First-principles data

| compound | symmetry | system | theory | remark | result | measured |
|---|---|---|---|---|---|---|
| Ni$_2$Pt(010) surface | Cmcm, #63 | 11.0 Å thin film | DFT-PBEsol | - | density of states within about 0.2 eV of the Fermi energy 1.493 states/eV per atom; largest single-site spin moment (m$_{max}$) 0.795 μB | - |
| Hf$_6$N$_5$(110) surface | C2/m, #12 | 4.6 Å thin film | DFT-HSE06 | - | density of states within about 0.2 eV of the Fermi energy 0.391 states/eV per atom | - |
| Ga$_3$V$_5$(100) surface | I$\bar{4}$m2, #119 | 5.5 Å thin film | DFT-HSE06 | - | density of states within about 0.2 eV of the Fermi energy 0.640 states/eV per atom | - |
| Mo$_3$W$_4$(11$\bar{2}$0) surface | R3m, #160 | 11.1 Å thin film | r2SCAN+rVV10+SOC | - | density of states within about 0.2 eV of the Fermi energy 0.647 states/eV per atom | - |
| Rh$_2$Cr | - | (010)-cut slab, ~14 Å slab cut parallel to the {10-10} planes of the hexagonal parent structure | DFT (LDA) | - | density of states within about 0.2 eV of the Fermi energy 1.338 states/eV per atom | - |
| V7Co6 | R-3m | (10-11) surface, 8.0 Å film | DFT (LDA) | - | density of states within about 0.2 eV of the Fermi energy 1.515 states/eV per atom | - |
| CoTi(010) surface | Pnma, #62 | 10.2 Å thin film | DFT-HSE06 | - | density of states within about 0.2 eV of the Fermi energy 0.428 states/eV per atom | - |
| NbTaSi(110) surface | Fmmm, #69 | 8.8 Å thin film | DFT-HSE06 | - | density of states within about 0.2 eV of the Fermi energy 0.512 states/eV per atom | - |
| Ga$_2$Co(010) surface | Fddd, #70 | 8.7 Å thin film | optPBE-vdW | - | density of states within about 0.2 eV of the Fermi energy 0.737 states/eV per atom | - |
| Ba4MgIn | P4/mmm | (110) surface, 6.0 Å film | r2SCAN+SOC | doubtful | density of states within about 0.2 eV of the Fermi energy 1.139 states/eV per atom | - |
| MgMnP | P4/nmm | - | r2SCAN+SOC | - | density of states within about 0.2 eV of the Fermi energy 0.328 states/eV per atom; largest single-site spin moment (m$_{max}$) 2.494 μB; largest absolute orbital contribution to an atom's magnetic moment 0.006 μB | - |
| Sc4SbTe3 | I4/mmm | (100) surface, 8.7 Å film | DFT-r2SCAN | - | density of states within about 0.2 eV of the Fermi energy 0.610 states/eV per atom | - |
| VO | P4/nmm | (001) surface, 4.5 Å film | LDA+SOC | - | density of states within about 0.2 eV of the Fermi energy 1.076 states/eV per atom; largest single-site spin moment (m$_{max}$) 0.002 μB | - |
| TaMgGe | - | (001)-cut slab, film thickness ~14 Å, plane indexed on the ordered lattice | DFT-HSE06 | - | density of states within about 0.2 eV of the Fermi energy 0.467 states/eV per atom | - |
| Fe2Co3Pd3 | P3m1 | - | HISS | - | density of states within about 0.2 eV of the Fermi energy 0.280 states/eV per atom; spin polarization near the Fermi level -29.77 %; largest single-site spin moment (m$_{max}$) 3.486 μB | - |
| U$_2$PN$_2$ | P$\bar{3}$m1, #164 | - | TASK | - | density of states within about 0.2 eV of the Fermi energy 1.113 states/eV per atom; spin polarization near the Fermi level 99.99 %; largest single-site spin moment (m$_{max}$) 1.580 μB | ordered moment 1.7 μB (for U, 4.2 K) |
| TaHfN$_2$ | P$\bar{3}$m1, #164 | - | r2SCAN+SOC | - | density of states within about 0.2 eV of the Fermi energy 0.402 states/eV per atom; average band velocity magnitude at E$_F$ 4.892 10⁵ m/s | - |
| Ti5Ru4Ga | P4/mmm | - | DFT-PBEsol | doubtful | density of states within about 0.2 eV of the Fermi energy 0.481 states/eV per atom | - |
| Zn$_6$Au$_2$Pd(100) surface | C2/m, #12 | 8.3 Å thin film | DFT-HSE06 | doubtful | density of states within about 0.2 eV of the Fermi energy 0.296 states/eV per atom | - |
| Zn$_3$TiSc$_2$ | P4/mmm, #123 | - | SOGGA | - | density of states within about 0.2 eV of the Fermi energy 0.964 states/eV per atom | - |
| Cu$_3$Ni(100) surface | I4/mmm, #139 | 5.3 Å thin film | DFT-PBEsol | - | density of states within about 0.2 eV of the Fermi energy 0.716 states/eV per atom | - |
| MgYRh | P-62m | (10-10) surface, 18.8 Å film | DFT-HSE06 | - | density of states within about 0.2 eV of the Fermi energy 0.432 states/eV per atom | - |
| PdMnYSi$_2$ | - | (100)-cut slab, thickness ≈ 8 Å | DFT-r2SCAN | - | density of states within about 0.2 eV of the Fermi energy 0.391 states/eV per atom; spin polarization near the Fermi level 38.79 %; largest single-site spin moment (m$_{max}$) 3.856 μB | - |
| Sc5SnTe5 | C2/m | (100) surface, 12.2 Å film | DFT-r2SCAN | - | density of states within about 0.2 eV of the Fermi energy 0.416 states/eV per atom | - |
| Fe2Co3 | - | (0001) film, about 10 Å thick ({111} on the underlying cubic axes) | HISS | not the ground state | density of states within about 0.2 eV of the Fermi energy 0.214 states/eV per atom; spin polarization near the Fermi level -6.55 %; largest single-site spin moment (m$_{max}$) 3.186 μB | - |
| CrW$_2$ | - | (101)-cut slab, ~12 Å thick ({310} of the parent cubic lattice) | HISS | - | density of states within about 0.2 eV of the Fermi energy 0.424 states/eV per atom | - |
| Ag$_3$Au$_2$Pd$_2$(110) surface | C2/m, #12 | 3.7 Å thin film | DFT-PBEsol | doubtful | density of states within about 0.2 eV of the Fermi energy 0.517 states/eV per atom | - |
| NbTa$_2$HfN$_4$ | P3m1, #156 | - | DFT-PBEsol | - | density of states within about 0.2 eV of the Fermi energy 0.192 states/eV per atom; G$_{Hill}$ 205.8 GPa; aggregate Young's modulus Y (VRH) 512.2 GPa; elastic constant C$_{11}$ 626.8 GPa; elastic constant C$_{12}$ 207.0 GPa; elastic constant C$_{13}$ 171.0 GPa | - |
| IrRhZnAl | F-43m | (110) surface, 6.3 Å film | DFT-r2SCAN | doubtful | density of states within about 0.2 eV of the Fermi energy 0.518 states/eV per atom | - |
| ZnPt$_2$Ge$_2$(0001) surface | P$\bar{3}$m1, #164 | 10.3 Å thin film | DFT-r2SCAN | - | density of states within about 0.2 eV of the Fermi energy 0.207 states/eV per atom | - |
| Ag$_3$Pd$_2$Mg$_4$ | P$\bar{3}$m1, #164 | - | DFT-HSE06 | - | density of states within about 0.2 eV of the Fermi energy 0.299 states/eV per atom | - |
| AlInSr$_3$Si$_2$(010) surface | Imm2, #44 | 9.5 Å thin film | HSE12 | - | density of states within about 0.2 eV of the Fermi energy 0.311 states/eV per atom | - |